{"compound": "Na₄Ni₅O₁₀", "space_group": "P-1", "method": "r2SCAN+U", "remark": "the magnetic order is undecided", "magnetization M [μB/atom]": 0.00}
{"compound": "Al₂SbAs", "space_group": "I-42d", "method": "HSEsol", "magnetization M [μB/atom]": 0.00}
{"compound": "Y₃Ru₂Cu", "space_group": "P4/mmm", "method": "r2SCAN", "magnetization M [μB/atom]": 0.00}
{"compound": "Ba₂AuBi", "space_group": "Fm-3m", "method": "optB86b-vdW", "magnetization M [μB/atom]": 0.00}
{"compound": "Ca2FePdO6", "space_group": "P21/c", "method": "r2SCAN+U", "magnetization M [μB/atom]": 0.00}
{"compound": "La4B2N5", "space_group": "C2/m", "method": "r2SCAN", "magnetization M [μB/atom]": 0.00}
{"compound": "CsAsCl₄", "space_group": "Pbcm", "method": "r2SCAN", "magnetization M [μB/atom]": 0.00}
{"compound": "TaSb₃O₇", "space_group": "P1", "method": "r2SCAN+rVV10", "magnetization M [μB/atom]": 0.00}